DFT results

ωB97X-D3(BJ) gives the transition state of the gas-phase protolysis NiH(tmeda)Cl + H2 → NiH2(tmeda) + HCl (singlet path; tmeda: tetramethylethylenediamine) a magnitude of the imaginary frequency of 462 cm-1, a Ni-H distance (additional bond between the two reactants) of 1.74 Å, a Ni-H Mayer bond order (additional bond between the two reactants) of 0.19 and a total Hirshfeld charge on the first reactant's atoms of 0.00 e.

ωB97X-D3(BJ) gives the transition state of the gas-phase ligand exchange Ru(C2H5)Cp(CO)2 + TiCl4 → RuCpCl(CO)2 + Ti(C2H5)Cl3 (singlet-state reaction) a magnitude of the imaginary frequency of 138 cm-1 and a total Hirshfeld charge on the first reactant's atoms of 0.51 e.

B3LYP-D4/C-PCM gives the first transition state in the aqueous cleavage of the Si-O bond of Si(OH)3-OAl(OH)3⁻ (a cluster model of a silicate of Al) by HF with H3O⁺ (3 further explicit waters, etchant at 1 mol/L, its parts already together, associative path; at this point: Si-F forms) a magnitude of the imaginary frequency of 116 cm-1.

ωB97X-D3(BJ) gives the transition state of the gas-phase ligand exchange SiHCl3 + SnCl4 → SiCl4 + SnHCl3 (singlet path) a magnitude of the imaginary frequency of 102 cm-1, a Si-Sn distance (additional bond between the two reactants) of 3.19 Å, a Si-Sn Mayer bond order (additional bond between the two reactants) of 0.14 and a total Hirshfeld charge on the first reactant's atoms of -0.10 e.

ωB97X-D3(BJ) predicts that the transition state of the gas-phase protolysis Ir(cod)Cp + N2H4 → Ir(NH2NH)(cod) + CpH (singlet path; cod: 1,5-cyclooctadiene) has a magnitude of the imaginary frequency of 569 cm-1 and a total Hirshfeld charge on the first reactant's atoms of 0.08 e.

ωB97X-D3(BJ) predicts that the transition state of the gas-phase ligand exchange InF3 + SiCl4 → InClF2 + SiCl3F (singlet path) has a magnitude of the imaginary frequency of 124 cm-1 and a total Hirshfeld charge on the first reactant's atoms of -0.13 e.

ωB97X-D3(BJ) predicts that the saddle point for the gas-phase In(CH<sub>3</sub>)<sub>3</sub> + O → In(CH<sub>2</sub>)(CH<sub>3</sub>)<sub>2</sub> + OH abstraction reaction (on the triplet potential energy surface) has a magnitude of the imaginary frequency of 1526 cm-1, a In-O distance (additional bond between the two reactants) of 2.09 Å, a In-O Mayer bond order (additional bond between the two reactants) of 0.74, a C-O distance (additional bond between the two reactants) of 2.38 Å, a C-O Mayer bond order (additional bond between the two reactants) of 0.15 and a total Hirshfeld charge on the first reactant's atoms of 0.37 e.

ωB97X-D3(BJ) predicts that the transition state of the gas-phase ligand exchange TaCp(CO)4 + AlH3 → TaH(CO)4 + AlH2Cp (singlet PES, step 1/2) has a magnitude of the imaginary frequency of 128 cm-1, a Ta-Al distance (additional bond between the two reactants) of 2.99 Å, a Ta-Al Mayer bond order (additional bond between the two reactants) of 0.17 and a total Hirshfeld charge on the first reactant's atoms of 0.14 e.

ωB97X-D3(BJ) gives the transition state of the gas-phase silylation Rh(MeCp)(chd) + SiH4 → Rh(SiH3)(chd) + MeCpH (singlet path; MeCpH: 1-methylcyclopentadiene, chd: 1,3-cyclohexadiene) a magnitude of the imaginary frequency of 871 cm-1, a Rh-H distance (additional bond between the two reactants) of 1.64 Å, a Rh-H Mayer bond order (additional bond between the two reactants) of 0.48 and a total Hirshfeld charge on the first reactant's atoms of 0.14 e.

ωB97X-V gives the first-order saddle point on the gas-phase protolysis pathway from W(NH<sub>2</sub>)F<sub>5</sub> + NH<sub>3</sub> to W(NH<sub>2</sub>)<sub>2</sub>F<sub>4</sub> + HF (singlet-state reaction) a magnitude of the imaginary frequency of 159 cm-1 and a total Hirshfeld charge on the first reactant's atoms of -0.09 e.

ωB97X-D3(BJ) gives the transition state of the gas-phase ligand exchange ScBr3 + SiCl4 → ScBr2Cl + SiBrCl3 (singlet path) a magnitude of the imaginary frequency of 87 cm-1 and a total Hirshfeld charge on the first reactant's atoms of -0.01 e.

ωB97X-D3(BJ) predicts that the transition state of the gas-phase protolysis Rh(C2H4)2(acac) + PH3 → Rh(C2H4)2(PH2) + Hacac (singlet path; Hacac: acetylacetone (enol), acac: acetylacetonate) has a magnitude of the imaginary frequency of 1213 cm-1 and a total Hirshfeld charge on the first reactant's atoms of -0.04 e.